First-principles data

r2SCAN gives TaW3 [R-3m] a density of states N(E) averaged over approximately EF ± 0.2 eV of 0.341 states/eV per atom and a mean carrier speed at the Fermi energy of 7.608 10⁵ m/s.

r2SCAN gives a (0 0 1) slab of palladium diarsenide [Pa-3] (9.1 Å film) a density of states N(E) averaged over approximately EF ± 0.2 eV of 0.426 states/eV per atom.

PBEsol predicts that CoPtSi2 [P21] has a density of states N(E) averaged over approximately EF ± 0.2 eV of 0.394 states/eV per atom.

PBEsol+D3 predicts that the (0001) surface of Cu3Sn [P63/mmc] (10.8 Å film) has a density of states N(E) averaged over approximately EF ± 0.2 eV of 0.399 states/eV per atom.

AM05 gives a (0 0 1) slab of B31 nickel monosilicide (5.6 Å film) a density of states N(E) averaged over approximately EF ± 0.2 eV of 0.609 states/eV per atom.

PBEsol predicts that a (1 1 0) slab of Heusler ZrCu2Al (8.7 Å film) has a density of states N(E) averaged over approximately EF ± 0.2 eV of 0.492 states/eV per atom.

rev-vdW-DF2 gives HfSn2SSe5 [Cm] a density of states N(E) averaged over approximately EF ± 0.2 eV of 0.138 states/eV per atom.

rev-vdW-DF2 gives a sheet of NbWS2Te2 [Cm] (1 layer) a density of states N(E) averaged over approximately EF ± 0.2 eV of 0.765 states/eV per atom.

In the lab, Fe (Im-3m) shows an ordered moment of 2.175 μB (α, for Fe, 300 K, spin moment). r2SCAN gives bcc Fe [Im-3m] a density of states N(E) averaged over approximately EF ± 0.2 eV of 0.706 states/eV per atom, a mean carrier speed at the Fermi energy of 4.533 10⁵ m/s, an electron spin polarization in an energy window around EF of -65.42 % and a maximum local spin moment of 2.768 μ_B.

PBEsol gives a (10-10) slab of CoMn [R-3m] (3.5 Å film) (remark: doubtful) a density of states N(E) averaged over approximately EF ± 0.2 eV of 2.038 states/eV per atom.

PBE gives a (1 1 0) slab of Li2AgCd [F-43m] (11.4 Å film) (remark: doubtful) a density of states N(E) averaged over approximately EF ± 0.2 eV of 0.393 states/eV per atom.

LDA predicts that a (0 1 0) slab of ScTiN2 [Pmmn] (4.4 Å film) has a density of states N(E) averaged over approximately EF ± 0.2 eV of 0.418 states/eV per atom.